Computed values

- ordered ZnSe0.5Te0.5 (space group P3m1, No. 156), P = 1 GPa: hybrid DFT (HSE06) a 4.161 Å, c-axis length 20.48 Å, density 5.472 g cm⁻³, ⟨dNN⟩ 2.522 Å, minimum first-shell coordination distance d_min of Zn 2.456 Å, longest Zn–X distance (X = first-shell neighbor) 2.649 Å
- La2Se2S (space group R-3m, No. 166): r2SCAN+D3(BJ) a 4.394 Å, c-axis length 28.48 Å, density 4.893 g cm⁻³, ⟨dNN⟩ 2.922 Å, average distance from Se to its 3 nearest neighbors 2.873 Å